DFT results

KBiHf2O6 [P4/mmm]
functional: DFT-PBEsol
average electron effective mass: 0.43 mₑ

trigonal ordered In0.5Al0.5N [#156]
functional: HSE06@PBE
computed direct band gap: 2.045 eV
experiment: In0.5Al0.5N (alloy, wurtzite, P63mc): optical gap 2.56 eV (film, sputtered on sapphire, degenerate n-type 10^20-10^21 cm-3, Burstein-Moss shifted)

K2GeF6 [P-3m1]
functional: DFT (r2SCAN)
ρ_calc: 3.497 g/cm3
mean NN distance: 2.032 angstrom
lattice parameter a: 5.610 angstrom
c: 4.614 angstrom
average of the 6 shortest interatomic distances from the Ge site: 1.806 angstrom
experiment: density 3.32 g/cm³, a = 5.62, c = 4.65 Å (X-ray diffraction)

cubic Al1 Co1 [#198]
functional: PET-OMat-S (machine-learned potential)
lowest zone-center optical phonon frequency (negative if imaginary): 127.5 cm⁻¹